- Pd2LuSi2 in I4/mmm, neutral interstitial Pd, simulation box of 25 atoms: r2SCAN+SOC density of states within about 0.4 eV of the Fermi level 0.418 states/eV per atom
- InGa3AlP3As2 in C222: HSE06 energy of mixing from In4AlP3As2 and Ga4AlP3As2 in the I-4m2 structure 10.61 meV/atom
- rock-salt HfC, Br atom occupying a C lattice site, 1 out of 16: r2SCAN density of states within about 0.4 eV of the Fermi level 0.190 states/eV per atom
- Ta2S, P atom occupying a S lattice site in a sheet, 1 out of 8: HSE06 substitution energy 0.2 eV
- AlGa2P3 in Cc: HSEsol theoretical smallest direct gap 2.607 eV
- In2TeS4 in I4/m, (100) slab, slab thickness = 7.3 Å: HISS+SOC electron affinity 3.8 eV
- CoBaSeSO8 in Cm: r2SCAN energy of formation -1.7 eV/atom
- Ag3AsSe4 in Pmn2_1: r2SCAN lattice constant a 8.084 Å, lattice constant b 7.423 Å, lattice constant c 6.750 Å, density 5.858 g/cm³, mean distance to the nearest neighbour 2.453 Å, shortest distance between two atoms 2.356 Å